m-zirconium(IV) oxide, point defect Ru_{Zr}, spin state with total moment 0 μB for defect charge -2 and 1 μB for defect charge -3 | r2SCAN (remark: a lower electronic state was found; one charge is never the lowest (negative U); one vibration describes it poorly; one charge would lose its carrier to a band; the host also self-traps holes; such barriers missed their lab check, and real ones can be far lower) | classical capture barrier from the configuration-coordinate curves (hole capture at charge -3) 1.80 eV
loss of one H atom from adsorbed CH3N(CH3)CHO to the Cu(111) surface, leaving CH3N(CH3)CO* and H* | rev-vdW-DF2 (remark: not checked against measurements) | reaction energy (each species adsorbed separately) 0.40 eV